Simulation summary

| Formula | Symmetry | Case | Functional | Result |
|---|---|---|---|---|
| hexagonal LuThAl6 | P-6m2 | neutral Lu_Al (12-fold site), 24 atoms/cell | r²SCAN | DOS within ~0.4 eV of EF 0.376 states/eV per atom |
| trigonal Hf2TaSe6 | P-3m1 | Cl_Se (site 2 of 3), 1-in-24 replacement | rev-vdW-DF2 | DOS within ~0.4 eV of EF 0.269 states/eV per atom |
| Pd7Ga3 | C2/m | - | optB86b-vdW | DOS within ~0.4 eV of EF 0.326 states/eV per atom |
| B1 LaSe | - | - | GGA-PBE | DOS within ~0.4 eV of EF 0.607 states/eV per atom |
| Ti2NbAl5 | Pmm2 | neutral Ti vacancy (next to 10 Al and 2 Ti), 32-atom cell | BLYP | DOS within ~0.4 eV of EF 0.565 states/eV per atom |
| hexagonal WVSe2Te2 | P-6m2 | neutral Se_i, 24 atoms/cell | vdW-DF-C09 | DOS within ~0.4 eV of EF 0.416 states/eV per atom; spin polarization ratio near the Fermi energy -9.72 %; cell spin magnetic moment 1.142 μB; maximum site-projected spin moment 0.617 μB |
| Cu3Ti-type Cu3Sn | - | - | rSCAN | DOS within ~0.4 eV of EF 0.254 states/eV per atom |
| trigonal Ag2In3 | P-3m1 | - | GGA-PBE | DOS within ~0.4 eV of EF 0.345 states/eV per atom |
| orthorhombic ZrTi3Si8 | Amm2 | Sb_Si (next to 4 Si and 4 Ti), 1-in-24 replacement | GGA-PBEsol | DOS within ~0.4 eV of EF 0.332 states/eV per atom |
| CsCl-type MnV | - | In_V, 1-in-16 replacement | GGA-PBE | DOS within ~0.4 eV of EF 0.554 states/eV per atom |
| TaWTe4 | - | sheet | r²SCAN | DOS within ~0.4 eV of EF 0.473 states/eV per atom |
| monoclinic Ta2W2Ge3Si5 | Pm | - | WC | DOS within ~0.4 eV of EF 0.259 states/eV per atom |
| tetragonal MoCrAl | I4mm | - | LAK | DOS within ~0.4 eV of EF 0.666 states/eV per atom |
| Si3C | R-3m | - | AM05 | DOS within ~0.4 eV of EF 0.171 states/eV per atom |
| C16 Zr2Ni | I4/mcm | Ag substituting for Ni, 12.5% Ag | GGA-PBE | DOS within ~0.4 eV of EF 1.204 states/eV per atom |
| cubic Mo7W | Im-3m | neutral Mo_W, 32 atoms/cell | GGA-PBEsol | DOS within ~0.4 eV of EF 0.650 states/eV per atom |
| monoclinic Hf2Zr3VN6 | C2 | - | GGA-PBEsol | DOS within ~0.4 eV of EF 0.389 states/eV per atom |
| trigonal SnMoS2Se2 | P3m1 | neutral V_Mo (site 2 of 2), 36 atoms/cell | rVV10 | DOS within ~0.4 eV of EF 0.445 states/eV per atom |
| Pd3Ni4 | R-3m | - | GGA-PBE | DOS within ~0.4 eV of EF 1.530 states/eV per atom; spin polarization ratio near the Fermi energy -52.99 %; maximum site-projected spin moment 0.795 μB |
| SnSi3Ge4 | R3m | In substituting for Sn, 1 in 4 | GGA-PBE | DOS within ~0.4 eV of EF 0.082 states/eV per atom |
| trigonal PdPtTe2Se2 | P3m1 | neutral V_Se (next to 3 Pt), 24 atoms/cell | GGA-PBE | DOS within ~0.4 eV of EF 0.406 states/eV per atom |
| rhombohedral Ti2CN | R-3m | neutral C_N, 28 atoms/cell | revPBE | DOS within ~0.4 eV of EF 0.295 states/eV per atom |
| Se7S | I4/mmm | - | GGA-PBE | DOS within ~0.4 eV of EF 0.550 states/eV per atom |
| monoclinic SnGe9 | Cm | neutral O_i, 30 atoms/cell | DFT-LDA | DOS within ~0.4 eV of EF 0.053 states/eV per atom |